Simulation summary

- spinel ZnFe2O4 in Fd-3m, cubic: B3LYP calculated least direct gap 2.81 eV; vs experiment: smallest direct gap 2.3 eV (spinel, optical)
- monoclinic HfO2, complex of a barium dopant on a hafnium site and a carbon dopant on an oxygen site: HSE06 (remark: Ba_Hf–C_O(-1) is lower with its parts further apart; Ba_Hf–C_O(-2) is lower with its parts further apart) transition level above valence band (-1/-2) 3.54 eV, transition level below conduction band (-1/-2) 2.18 eV